r²SCAN predicts that orthorhombic neodymium ruthenium oxide (NdRu2O5) in No. 63 has a calculated density of 7.37 g cm⁻³, an energy relative to competing phases of 156 meV/atom and a density of states at the Fermi level of 0.29 per eV per atom.

r²SCAN gives hexagonal intermetallic NbMn4Rh3 in No. 187 a calculated density of 8.91 g cm⁻³, an energy relative to competing phases of 142 meV/atom, an energy of cohesion of 4.72 eV atom⁻¹ and a density of states at the Fermi level of 0.46 per eV per atom.

Experiment gives Nb2N (hexagonal close-packed, P63/mmc) a density of 8.08 g/cm³ (pycnometry). r²SCAN gives beta-Nb2N a calculated density of 8.21 g cm⁻³, an energy relative to competing phases of -149 meV/atom, an energy of cohesion of 6.94 eV atom⁻¹ and a density of states at the Fermi level of 0.37 per eV per atom.

r²SCAN predicts that orthorhombic indium titanium tungsten nitride (InTiWN2) in No. 63 (treated as non-magnetic) has a calculated density of 9.29 g cm⁻³, an energy of cohesion of 5.71 eV atom⁻¹ and a density of states at the Fermi level of 0.411 per eV per atom.

r²SCAN+U+rVV10 predicts that triclinic Co2Sb2O5 in No. 2 has a calculated density of 5.31 g cm⁻³ and an energy relative to competing phases of 26 meV/atom.

r²SCAN gives D03 Fe3Ni a calculated density of 8.10 g cm⁻³, an energy relative to competing phases of 27 meV/atom, an energy of cohesion of 4.70 eV atom⁻¹ and a density of states at the Fermi level of 0.69 per eV per atom.

r²SCAN predicts that Sc4Mg3Ag3 in P4/mmm has a calculated density of 4.57 g cm⁻³, an energy relative to competing phases of 22 meV/atom, an energy of cohesion of 3.14 eV atom⁻¹ and a density of states at the Fermi level of 0.35 per eV per atom.

vdW-DF-cx predicts that GeReTeS2 in P21/c has a calculated density of 6.90 g cm⁻³ and an energy relative to competing phases of 158 meV/atom.

r²SCAN predicts that MgGa2C2 in P21/m has a calculated density of 4.02 g cm⁻³, an energy relative to competing phases of 55 meV/atom, an energy of cohesion of 4.56 eV atom⁻¹ and a density of states at the Fermi level of 0.18 per eV per atom.

r²SCAN predicts that Y2CoVN4 in P21/c has a calculated density of 6.02 g cm⁻³, an energy relative to competing phases of 67 meV/atom and an energy of cohesion of 5.86 eV atom⁻¹.

r²SCAN+rVV10 predicts that PdScTe2Br in C2/m (no spin) has a calculated density of 5.87 g cm⁻³, an energy of cohesion of 4.03 eV atom⁻¹ and a density of states at the Fermi level of 0.025 per eV per atom.

r²SCAN predicts that monoclinic ZnGeF4 in No. 4 has a calculated density of 4.28 g cm⁻³, an energy relative to competing phases of 46 meV/atom and an energy of cohesion of 3.85 eV atom⁻¹.

r²SCAN+rVV10 predicts that SbSe3 in I4/mmm has a calculated density of 6.03 g cm⁻³, an energy relative to competing phases of 186 meV/atom, an energy of cohesion of 2.72 eV atom⁻¹ and a density of states at the Fermi level of 0.26 per eV per atom.

r²SCAN+U predicts that trigonal MgMnZr2O5N in No. 157 has a calculated density of 5.13 g cm⁻³.

r²SCAN predicts that Zr6Si in Pbcm has a calculated density of 6.23 g cm⁻³, an energy relative to competing phases of 133 meV/atom, an energy of cohesion of 5.77 eV atom⁻¹ and a density of states at the Fermi level of 1.16 per eV per atom.

r²SCAN gives MoFe3Au3ZnSn in P4/nmm a calculated density of 11.98 g cm⁻³, an energy relative to competing phases of 136 meV/atom, an energy of cohesion of 3.80 eV atom⁻¹ and a density of states at the Fermi level of 0.53 per eV per atom.